Formula & System & Functional & Remark & Result \\
\hline
the reaction Mo(C6H6)2* → Mo(C6H6)* + C6H6* on Mo(110) precovered with 4.6 O per nm² & 1.75 nm² cell & RPBE//rev-vdW-DF2 & the path may rise further; any barrier to entering the layer is left out; only an estimate, as no saddle converged & apparent activation barrier, referenced to the gas-phase reactant 0.86 eV \\
CH3CH2I* → CH2CH2I* + H* on Ru(0001) precovered with 1.3 dmbd nm⁻² & 1.59 nm² cell, dmbd: 2,3-dimethylbutadiene & r²SCAN+rVV10//rev-vdW-DF2 & the same calculation in rev-vdW-DF2 missed its lab check on clean surfaces' barriers; any barrier to entering the layer is left out; a reactant or product has no intact minimum; further bonds break past the saddle & apparent activation barrier, referenced to the gas-phase reactant -1.28 eV \\
bond-breaking step RhF6* → RhF5* + F* on silicon-precovered rhodium (111), 9.9 Si nm⁻² & A = 1.01 nm² & r²SCAN+rVV10//rev-vdW-DF2 & the same calculation in rev-vdW-DF2 missed its lab check on clean surfaces' barriers; the slab's lower magnetic state isn't used; further bonds break past the saddle & apparent activation barrier, referenced to the gas-phase reactant -8.31 eV; ΔE_TS relative to the clean surface (gas-phase reference for both) -3.66 eV \\